With r2SCAN+rVV10 on rescaled r2SCAN geometries, we obtain for helium trapped by the carbon vacancy in Al1 C1 Ti2 in P6_3/mmc, No. 194 (He coordinated by 3 Ti) (remark: not checked against measurements) a binding energy Eb between the vacancy and the He interstitial (zero-point vibrations omitted, positive if binding is favourable) of 0.19 eV and a He–vacancy binding energy (relative to interstitial He, positive for attraction, with r2SCAN ZPE correction) of 0.17 eV.
Calculations on CaAu2 in Imma with DFT (PBEsol) (remark: not checked against measurements) yield an areal ballistic conductance for transport normal to the (111) plane of 0.523 ×10¹⁵ S/m² and a direction-averaged specific Sharvin conductance of 0.489 ×10¹⁵ S/m².
With HSE06 hybrid DFT, we obtain for an N atom (bonded to 2 Si at 1.76 to 1.77 Å and 1 Ga at 1.98 Å; 2.6 Å from the defect's centre; 1.1 Å into the amorphous Si3N4 from the interface at the metal face (0001) of Al0.25Ga0.75N) at an N dangling bond (backed by two Si and one Al) (charge 0; spin moment 1 μB; 1.1 Å into the amorphous Si3N4 from the interface at the metal face (0001) of Al0.25Ga0.75N) in a stack of Si3N4 on polar Al0.25Ga0.75N surfaces (remark: one small model of the interface; the carrier is trapped on other atoms nearby) a N IAO charge (ground state) of -0.77 e.
With DD-PBE0 on HSE06 geometries, we obtain for Be on Si's site in 3C-SiC in F-43m (3C polytype, charge -1, spin 1/2, about C3v symmetry, nucleus: Si with 4 C at 1.86 to 1.90 Å, 1.86 Å from the atom with the most spin, mean of 3 alike) a spin density integrated over the atom's Voronoi cell of 0.006 electrons.
Calculations on interstitial oxygen at the asymmetric 35.4° Σ27 grain boundary (1 -4 1)/(-11 -4 5) in face-centred cubic iridium (rank 2 among 123 sites, lowest MLIP energy first, solute density 1.06 nm⁻²) with r2SCAN + Landauer transport (remark: this method missed its lab check on pure metals' clean boundaries; the solute changed the boundary's structure) yield a solute contribution to the specific grain boundary resistance of 0.023 fΩ m², a RA product of 0.645 fΩ m², an average probability that an electron coming from the (1 -4 1) grain is reflected of 57.2 %, an average probability that an electron coming from the (-11 -4 5) grain is reflected of 56.3 % and a G/A (Landauer) of 0.8799 ×10¹⁵ S/m².
Calculations on Cd on Al's site in Ga3AlP4 in P-43m (an ordered alloy) with r2SCAN with HSE06 band edges (remark: may be too deep; only probably shallow; this method missed its lab check) yield a (0/-) defect level above the top of the valence band of 0.20 eV and a (0/-) defect level below the bottom of the conduction band of 2.09 eV.
With ωB97M-V/SMD//B3LYP-D4, we obtain for the aqueous cleavage of the In-As bond of In(OH)2(H2O)-AsH2 (a cluster model of InAs) by HF (4 further explicit waters, etchant at 1 mol/L, a path on which the metal first binds the new group) (remark: this method missed its lab check; includes the metal's uptake of water; the metal may hold too few waters) a reactant complex (RC) electronic energy relative to infinitely separated reactants of -106.5 kJ/mol, an Eel(INT1, bond intact, new non-water group on the metal) − Eel(separated reactants) of -64.8 kJ/mol, a ΔE(TS2, 3 H transfers) relative to separated reactants of 3.4 kJ/mol, an electronic energy of the second intermediate (bond intact, new non-water ligand on the metal) relative to separated reactants of -62.1 kJ/mol, a relative electronic energy of TS3 (In-As scission, separated reactants set to zero) of -52.6 kJ/mol and an electronic energy of the post-reaction complex with respect to the separated reactants of -54.3 kJ/mol.
Calculations on polar orthorhombic (Pca21) HfO2 with La on 6.25% of the cation sites and compensating vacancies on 1.56% of the O sites (-3% biaxially strained (111) film, disorder represented by a single Hf30La2O63 SQS, concerted polarization flip along the tetragonal pathway) with r2SCAN+rVV10 (remark: not checked against measurements; the tetragonal structure is distorted; the reversed state isn't stable) yield a barrier height to the tetragonal (t) phase of 22.3 meV per formula unit.
Calculations on reacted InMe3 (split into CH3In (on Ge and Si), CH3 (on Ge) and CH3 (on Si)) on Si0.5Ge0.5(100)-p(2×2) (clean, asymmetric-dimer model) (adsorbed at a surface density of 0.82 × 10¹⁴ per cm²) with r2SCAN on r2SCAN+rVV10 geometries (remark: one random arrangement of the alloy; other products may be lower) yield an adsorbate-induced VL shift vs. the surface before adsorption of -0.72 eV.
With r2SCAN ΔSCF, we obtain for the V_Te defect in CdTe (cadmium telluride) (charge +2, atom: Cd with 3 Te at 2.76 Å, 3.6 Å from the defect) (remark: such values missed their lab check, which had only other elements) a Cd 3d BE shift vs. pristine crystal of 0.95 eV, an initial-state Cd 3d binding-energy shift with respect to the pristine crystal of 0.87 eV and a final-state contribution to the Cd 3d core-level shift relative to the perfect crystal of 0.08 eV.
With r2SCAN ΔSCF on r2SCAN+rVV10 geometries, we obtain for a C atom (in a molecule with no bond to the surface; bonded to 2 H and 2 C; one of 4 alike) of intact adsorbed HexSH on hydroxyl-terminated α-Al2O3(0001) at a bridging OH coverage of 15.3 nm⁻² (adsorbed at a surface density of 0.73 × 10¹⁴ per cm²) (remark: its lab check passed, but had no case like this) a binding energy Eb of the carbon 1s level with respect to the vacuum level of the surface without adsorbates (calibrated to one measured line) of 289.70 eV.
With PBEsol on r2SCAN+rVV10 geometries, we obtain for tetragonal (P4mm) KNbO3(001) sandwiched between short-circuited Rh(001) electrodes (16 cation layers, NbO2 below, KO above, fcc Rh lattice-matched to the film, abrupt interfaces, monodomain, polarization oriented toward the top interface) (remark: the same calculation in HSE06 missed its lab check; sensitive to the k-mesh; a band edge is near the Fermi level in r2SCAN+rVV10, so carriers may spill into the film) an n-type SBH (polarization away from the interface) of 0.06 eV, an electron barrier height for polarization directed toward the interface of -0.08 eV, a Schottky barrier for holes ΦBp (P away from the contact) of 1.49 eV and a p-type Schottky barrier with polarisation pointing towards the interface of 1.63 eV.
Calculations on heavily beryllium-doped BP (F-43m, 1.3×10²¹ dopant atoms/cm³ on 3.12% of the boron sites) (without spin-orbit coupling, periodic arrangement of neutral dopant atoms, undoped bulk r2SCAN cell dimensions) with HSE06 on r2SCAN geometries (remark: this method missed its lab check) yield an optical effective mass of the undoped host at the same hole concentration in the rigid-band approximation of 0.414 m_e and a bare plasma frequency ωp of the pristine host under rigid-band p-type doping to the same carrier density of 2.11 eV.
Calculations on the reaction in which HF cleaves the Ge–N bond of GeF3-NHGe(OH)3, a model fragment of an oxidised germanium nitride surface, in an aqueous medium (associative alternative to the lowest reaction path identified, at 1 M etchant with 3 more explicit waters) with ωB97M-V/C-PCM//B3LYP-D4 (remark: this method missed its lab check) yield a Δ‡G at 25 °C (greatest increase from the reactants or any preceding local minimum) of 50.3 kJ/mol.
Calculations on the reaction NH3(g) + CH3* → NH2* + CH4(g) (exchange with a surface group; the molecule's H atom bonds to the surface group's C atom, and the rest of the molecule stays on the surface) at a surface Ga atom on otherwise clean GaN(10-10) at ε∥ = +1.5% (adjacent N-H group, surface supercell of 1.35 nm²) with r2SCAN+rVV10 (remark: not checked against measurements) yield an activation energy from the adsorbed state of 1.59 eV, an energy of the transition state above the separated reactants of -0.05 eV and a backward barrier from the adsorbed products of 0.23 eV.
With DFT (PBEsol), we obtain for polar orthorhombic (Pca21) ZrO2 with uncompensated vacancies on 1.56% of the O sites ((111) film at -2% biaxial strain, Zr32O63 cell, uniform polarization reversal with the polar and spacer layers swapping roles) (remark: the same calculation in r2SCAN+rVV10 missed its lab check; real films switch at far lower fields) an Ec,int from the path's maximum slope, forward direction of 8.3 MV/cm and a backward intrinsic coercive field (maximum-slope estimate from the switching path) of 7.0 MV/cm.